Simulation summary

AlCrO4F (Pnnm) was studied in r2SCAN+rVV10, where its mass per unit volume equals 2.69 g cm⁻³, its decomposition energy (negative if stable) equals 9 meV per atom and its cohesive energy E$_c$ equals 5.33 eV atom⁻¹.
MnWSiS6 (Pc) was studied in r2SCAN+rVV10, where its mass per unit volume equals 3.68 g cm⁻³, its decomposition energy (negative if stable) equals 38 meV per atom and its cohesive energy E$_c$ equals 4.69 eV atom⁻¹.
Within r2SCAN+rVV10, Sc2SnO5 (P21/c) is found to have a mass per unit volume of 5.33 g cm⁻³, a decomposition energy (negative if stable) of 38 meV per atom and a cohesive energy E$_c$ of 6.41 eV atom⁻¹.
monoclinic HfIn$_2$GeTe$_6$ (C2) was studied in r2SCAN+rVV10, where its mass per unit volume equals 6.27 g cm⁻³, its decomposition energy (negative if stable) equals 171 meV per atom and its cohesive energy E$_c$ equals 3.46 eV atom⁻¹.
Within r2SCAN+rVV10, Cd2TeSe (R3m) is found to have a mass per unit volume of 5.70 g cm⁻³, a decomposition energy (negative if stable) of 19 meV per atom and a cohesive energy E$_c$ of 2.57 eV atom⁻¹.
Within r²SCAN, trigonal CuCoVTiCa (P$\bar{3}$m1) is found to have a mass per unit volume of 4.50 g cm⁻³, a decomposition energy (negative if stable) of 88 meV per atom, a cohesive energy E$_c$ of 4.13 eV atom⁻¹ and a DOS at E$_F$ of 0.68 per eV per atom.
Within r²SCAN, tetragonal Ni$_5$Sc$_3$La$_2$ (P4/nmm) is found to have a mass per unit volume of 6.34 g cm⁻³, a decomposition energy (negative if stable) of 95 meV per atom, a cohesive energy E$_c$ of 4.62 eV atom⁻¹ and a DOS at E$_F$ of 0.87 per eV per atom.
Within r2SCAN+rVV10, tetragonal Ba$_4$P$_2$Te (I$\bar{4}$2d) is found to have a mass per unit volume of 4.95 g cm⁻³, a decomposition energy (negative if stable) of -30 meV per atom and a cohesive energy E$_c$ of 4.17 eV atom⁻¹.
orthorhombic BeMg$_2$O$_3$ (Cmc2$_1$) was studied in r²SCAN, where its mass per unit volume equals 3.46 g cm⁻³, its decomposition energy (negative if stable) equals 144 meV per atom and its cohesive energy E$_c$ equals 5.45 eV atom⁻¹.
Within r²SCAN, orthorhombic GeMo$_2$N$_4$ (Aea2) is found to have a mass per unit volume of 6.71 g cm⁻³, a cohesive energy E$_c$ of 5.32 eV atom⁻¹ and a DOS at E$_F$ of 0.014 per eV per atom.
monoclinic AuFeSi$_2$ (P2$_1$) was studied in r²SCAN, where its mass per unit volume equals 9.23 g cm⁻³, its decomposition energy (negative if stable) equals 65 meV per atom, its cohesive energy E$_c$ equals 4.50 eV atom⁻¹ and its DOS at E$_F$ equals 0.14 per eV per atom.
tetragonal Cu$_4$SrO$_3$ (I4$_1$/amd) was studied in r²SCAN, where its mass per unit volume equals 6.11 g cm⁻³, its decomposition energy (negative if stable) equals 218 meV per atom, its cohesive energy E$_c$ equals 4.18 eV atom⁻¹ and its DOS at E$_F$ equals 0.14 per eV per atom.
Measurements on VMg2O4 (spinel, Fd-3m) find a density of 3.66 g/cm³ (X-ray density). monoclinic VMg$_2$O$_4$ (Cm) was studied in r²SCAN, where its mass per unit volume equals 3.72 g cm⁻³, its decomposition energy (negative if stable) equals 124 meV per atom and its cohesive energy E$_c$ equals 5.51 eV atom⁻¹.
Within r²SCAN, Ta2Ir5Si (Pmm2) is found to have a mass per unit volume of 18.29 g cm⁻³, a decomposition energy (negative if stable) of 78 meV per atom, a cohesive energy E$_c$ of 7.73 eV atom⁻¹ and a DOS at E$_F$ of 0.27 per eV per atom.
Within r2SCAN+rVV10, Mo3N4 (Pbcn) is found to have a mass per unit volume of 7.56 g cm⁻³, a decomposition energy (negative if stable) of 10 meV per atom, a cohesive energy E$_c$ of 5.93 eV atom⁻¹ and a DOS at E$_F$ of 0.01 per eV per atom.
Within r²SCAN, CuNbO4 (P-1) is found to have a mass per unit volume of 5.40 g cm⁻³, a decomposition energy (negative if stable) of 99 meV per atom and a cohesive energy E$_c$ of 5.46 eV atom⁻¹.